Computed values

crystal & symmetry & system & functional & remark & result \\
\hline
GaN, layered hexagonal, buckling suppressed by constraint, cation-site dopants Li (4.17%) and Si (8.33%) & - & cell and ions relaxed to zero stress, single Ga42Si4Li2N48 SQS cell & HSE06 on r2SCAN+rVV10 geometries & not checked against measurements & ΔEv relative to wurtzite (anion alignment) 0.14 eV; E_CBM − E_CBM(wurtzite), aligned at the anions -0.06 eV \\
tetragonal WSi2 (tungsten disilicide) & I4/mmm & V impurity, Δμi ≤ 0 and vacancy E_f ≥ 0 as the only bounds on the rich limits, no limits from other compounds & RPBE on r2SCAN geometries & not checked against measurements; may not be converged with the cell's size; this route is in doubt & equilibrium activation energy for diffusion by the interstitial mechanism, relative to its most stable site (W-rich limit) 7.62 eV; equilibrium activation energy for diffusion by the interstitial mechanism, relative to its most stable site (Si-rich limit) 8.53 eV \\